DFT results

Calculations on Zn3BeS4 [I-42m] with r2SCAN yield a shallow-donor binding energy in the hydrogenic effective-mass approximation of 52.3 meV, a donor Bohr radius of 16.6 Å and a static dielectric constant for point-charge screening of 8.3. Calculations on monoclinic YAl₃N₄ [Cm, No. 8] with r2SCAN yield a shallow-donor binding energy in the hydrogenic effective-mass approximation of 41.3 meV, a donor Bohr radius of 16.8 Å and a static dielectric constant for point-charge screening of 10.3.